Q: What does ωB97M-V//PBE0-D3(BJ) give for the gas-phase reaction Ir(iPr-amd)(CO)2 + NH3 → Ir(NH2)(CO)2 + HiPr-amd (iPr-amd: N,N'-diisopropylacetamidinato) (remark: not checked against measurements)?
A: The reaction enthalpy at 298 K is 132.9 kJ/mol, the Gibbs energy of reaction at 298 K and 1 bar is 122 kJ/mol, the Gibbs energy of reaction at 500 K and 1 bar is 113 kJ/mol and the Gibbs energy of reaction at 700 K and 1 bar is 102 kJ/mol.